Q: What does TASK give for H interstitial defect in the vicinity of the nitrided SiO₂/4H-SiC{0001} polar-face interface (SiO₂/Si-face 4H-SiC(0001) after nitridation, within the amorphous SiO₂ layer 3.5 Å from interface 1, q = +1: bound to 1 C, q = -1: bound to 1 Si) (remark: one site in one model; shallow levels aren't counted; its depth differs with its charge)?
A: The thermodynamically stable charge state with E_F at the 4H-SiC valence band maximum is 1 e and the q(E_F = E_C), 4H-SiC is -1 e.

Q: What does scalar-relativistic Hartree-Fock give for an isolated pair of neutral Al and As atoms (lowest electronic state found, head-on collision, by centre-of-mass energy) (remark: not checked against measurements)?
A: The r_min at 1000 eV is 0.475 Å and the r_min at 3000 eV is 0.3144 Å.

Q: What does rev-vdW-DF2 give for the reaction Ti(cyclo[CCHCHCHCH])(Cp)* → Ti(Cp)* + cyclo[CCHCHCHCH]* on Si-terminated TiSi(210) (axes b < c < a)?
A: The TS Ti···C distance (bond cleavage) is 3.16 Å, the magnitude of the TS imaginary frequency with the slab atoms held fixed is 69 1/cm, the Bader charge on the adsorbate in the transition state (net) is -0.74 e and the change in forward activation energy on including zero-point energy is 0.00 eV.

Q: What does transition-state theory on HSE06-D3(BJ)//r2SCAN+rVV10 give for the reaction O-H* + MoF6 → O-MoF5* + HF (with that O pulled off the surface) on amorphous HfO₂ with 6.7 OH/nm² (A = 1.19 nm², P = 10 Pa) (remark: r2SCAN+rVV10 missed its lab check on sticking probabilities; a higher saddle may lie on the way; a lower path may exist; includes a rearrangement of the surface; one patch of a glass that a learned potential made; other bonds change too; with estimated vibrations)?
A: The Arrhenius activation energy at 250 °C, relative to the adsorbed state is 0.80 eV and the log10[k(250 °C)/s⁻¹] for the adsorbed precursor state reacting is 4.7.

Task: estimate the binary-encounter-Bethe (BEB) theory on Hartree-Fock orbitals with an ωB97M-V threshold result for gaseous SnCl3I (name: trichloroiodotin) (remark: not checked against measurements).
Answer: electron-impact total ionization cross section (TICS) at 12 eV 0.603 Å², electron-impact total ionization cross section (TICS) at 15 eV 2.66 Å², electron-impact total ionization cross section (TICS) at 20 eV 7.14 Å², electron-impact total ionization cross section (TICS) at 30 eV 12.6 Å², electron-impact total ionization cross section (TICS) at 50 eV 16.5 Å² and electron-impact total ionization cross section (TICS) at 70 eV 16.9 Å²

Task: estimate the a collision-limit estimate on PBE0-D3(BJ) result for the gas-phase reaction ZnCl(NC4H8) → ZnCl + NC4H8 (NC4H8: pyrrolidino) (remark: not checked against measurements).
Answer: log10 k_∞ (s⁻¹), upper bound, 200 °C -9.7, log10 k_∞ (s⁻¹), upper bound, 300 °C -4.7 and log10 k_∞ (s⁻¹), upper bound, 400 °C -1.2

Task: estimate the RPBE//r2SCAN+rVV10 result for the reaction N-H* + SiH3(NSi2H6) → N-SiH3* + disilazane (first ligand exchange) on β-Si₃N₄(0001) with 6.0 surface NH₂ and 6.0 surface NH species per square nanometre (1.50 nm² slab cell) (remark: not checked against measurements).
Answer: adsorption energy of the reactant before it reacts (negative values mean binding) 0.38 eV, E_rxn (separated products vs. separated reactants) 0.01 eV, ΔE_rxn from the separated reactants to the adsorbed products, prior to desorption 0.42 eV and energy of desorption of the gaseous product -0.40 eV

Task: estimate the ωB97M-V//ωB97X-D3(BJ) result for the gas-phase dissociation Si(OH)(OEt)2 → Si(OEt)2 + OH (remark: not checked against measurements).
Answer: bond strength (BDE, 0 K) 3.19 eV

Task: estimate the TASK on r2SCAN geometries result for ZnO:Zr (P6₃mc) with [Zr] = 8.8×10²⁰ cm⁻³ (2.08% of Zn sites) (periodically repeated neutral dopants, lattice constants fixed at the undoped r2SCAN values, no SOC) (remark: not checked against measurements).
Answer: free-electron density normalized to the dopant density (n/N_dop) 2

Task: estimate the HSE06 ΔSCF on r2SCAN+rVV10 geometries result for a C atom (bonded to 2 O and C) of intact adsorbed acetic acid on amorphous Al2O3 with 7.2 OH per nm² (coverage 0.90 per nm²) (remark: not checked against measurements; one small patch, and a learned potential made the glass; the surface is metastable, as it has a lower form; less sure, as electrons probably drifted into a level that the hole pulls down).
Answer: ΔBE(C 1s) vs. C bonded to 2 O and C in AcOH(g) -0.02 eV

Q: What does HSE06 ΔSCF on r2SCAN+rVV10 geometries give for an O atom (in ClH3MoO3; bonded to H and Mo; donating an H bond to O) of the adsorbed product of the step O-MoCl2(OH)2* + H2O → O-MoCl(OH)3* + HCl (earlier: MoCl5 binds at O-H and loses Cl as HCl, then H2O replaces the grafted group's Cl with OH, releasing HCl (twice)) on OH-terminated α-cristobalite SiO₂(101) bearing 4.9 single Si–OH groups per square nanometer (surface coverage 0.61 nm⁻²) (remark: its lab check passed, but had no case like this; the product may have lower forms)?
A: The oxygen 1s ionisation energy referred to the adsorbate-free surface's vacuum level after calibration against a single measured line is 537.38 eV and the O 1s CLS relative to the substrate component is -0.57 eV.

Q: What does DFT-r2SCAN give for I4/mmm Pt2Si(112) with one adsorbed Cl atom per cell (137 Å² surface supercell)?
A: The mean Pt-Cl bond length at the interface with the substrate, added-atom bonds only is 2.46 Å.

Q: What does DFT-HSE06 give for an O vacancy near the Al₂O₃/cation-terminated In₀.₅Ga₀.₅As(001) interface (3.3 Å into the amorphous Al2O3 from interface 2, the lower cation-terminated (001) face of In0.5Ga0.5As against Al2O3, at a site bonded to 3 Al, Fermi level at the VBM of In0.5Ga0.5As, against O2 molecules) (remark: one site in one model; not checked against measurements)?
A: The ΔE_f, charge state +1 is 6.18 eV and the ΔE_f, charge state 0 is 6.55 eV.

Q: What does RPBE on r2SCAN geometries give for glide by [010] on the (101) slip plane of NiGe [#62] (1.47 Å gap between the atomic planes sheared past each other, unit cell with b < a < c) (remark: not checked against measurements)?
A: The γ_us (normal relaxation only) is 1045 mJ/m².

Q: What does RPBE on rescaled r2SCAN geometries give for a freestanding 0.21-nm-thick (100)-oriented thin film of TiN [#225] (1 ML, T = 300 K, I ∥ [001]) (remark: not checked against measurements)?
A: The ballistic conductance per unit width at E − E_F = -0.2 eV is 2.44 G₀/nm, the ballistic conductance per unit width at E − E_F = -0.1 eV is 2.66 G₀/nm, the ballistic conductance per unit width at E − E_F = +0.1 eV is 2.70 G₀/nm and the ballistic conductance per unit width at E − E_F = +0.2 eV is 2.66 G₀/nm.

Q: What does rev-vdW-DF2 give for Te_S defect in a free-standing 2H-MoS₂ monolayer (remark: a lower bound, as the guest's own compounds aren't counted; not checked against measurements)?
A: The formation energy of the neutral defect (Mo-rich, Te from solid Te) is -0.22 eV and the formation energy of the neutral defect (S-rich, Te from solid Te) is 1.12 eV.

Q: What does scalar-relativistic CCSD(T) give for the N + Ga system (two neutral atoms in free space) (lowest state identified, atoms colliding head-on, vs. initial relative kinetic energy) (remark: not checked against measurements)?
A: The r_min at 1000 eV is 0.3796 Å and the r_min at 3000 eV is 0.2354 Å.

Q: What does PBE0-D3(BJ) give for gaseous ZrEtCl3?
A: The molecular dipole moment is 1.74 D, the HOMO eigenvalue is -7.87 eV, the calculated HOMO–LUMO gap is 5.67 eV, the E_ZPVE is 175.5 kJ/mol, the S⦵(298 K) is 427 J/(mol K) and the wavenumber of the strongest IR-active mode in the harmonic approximation is 420 1/cm.

Q: What does ωB97X-D3(BJ) give for gaseous RhOI2 (name: diiodooxorhodium)?
A: The harmonic normal-mode frequency no. 1 of 6 counted from the lowest is 56 1/cm, the harmonic normal-mode frequency no. 2 of 6 counted from the lowest is 74 1/cm, the harmonic normal-mode frequency no. 3 of 6 counted from the lowest is 174 1/cm, the harmonic normal-mode frequency no. 4 of 6 counted from the lowest is 223 1/cm, the harmonic normal-mode frequency no. 5 of 6 counted from the lowest is 299 1/cm and the harmonic normal-mode frequency no. 6 of 6 counted from the lowest is 1044 1/cm.

Task: estimate the DFT-HSE06 result for substitutional vanadium in Si (charge state -1, 2 unpaired electrons) (remark: from a small supercell, whose images affect the defect strongly).
Answer: direction-independent on-site spring constant k of vanadium 12.2 eV/Å²

Q: What does RPBE//rev-vdW-DF2 give for the reaction CoH(tmeda)Cl* → Co(tmeda)Cl* + H* on Al/Co-terminated CoAl(110) (tmeda: tetramethylethylenediamine) (remark: the program warned about an electronic state)?
A: The activation energy (E_a) relative to the adsorbed reactant state is 0.32 eV.

Task: estimate the DFT-r2SCAN result for an O atom (bonded to 2 In and 2 Ga; 3.10 Å from the defect) at an O vacancy holding one H (charge -1; as H on metal; the missing O was bonded to 3 In; nearest metals In at 1.6 Å, In at 1.9 Å, In at 2.1 Å, Zn at 3.0 Å and Zn at 3.3 Å) in underdense amorphous InGaZnO₄ of density 4.75 g/cm³ (remark: not checked against measurements; a learned potential made the glass; it may ionize in a larger cell; metals trap two of the electrons, and in HSE06 such forms are almost never as stable as charge +1; without the cell's charged background, about 0.2 eV higher per unit of positive charge; with the core hole its sign may differ).
Answer: O 1s XPS binding energy shift (initial-state approximation) referenced to the mean of all O sites in the defect-free film -0.23 eV and initial-state chemical shift of the O 1s XPS binding energy from the same atom's defect-free value 0.14 eV

Task: estimate the r2SCAN on HSE06 geometries result for aluminum incorporated on the zirconium sublattice in baddeleyite (ZrO₂) (charge 0, spin 1/2, about C1 symmetry, nucleus: Zr with 7 O at 2.04 to 2.30 Å, 4.77 Å from the atom with the most spin) (remark: a lower, rearranged state exists; the isotropic part is numerically unsure by about 3 MHz; the isotropic part lacks core polarization; in a test radical the isotropic part was over 25% off the all-electron value).
Answer: ⁹¹Zr isotropic hyperfine coupling constant -0.11 MHz

Task: estimate the scalar-relativistic Hartree-Fock result for an isolated pair of neutral Fe and Cu atoms (lowest electronic state found, spin-unrestricted) (remark: unlike r2SCAN's).
Answer: number of unpaired electrons (n_α − n_β) at r = 0.5 Å 3 and number of unpaired electrons (n_α − n_β) at r = 1.2 Å 5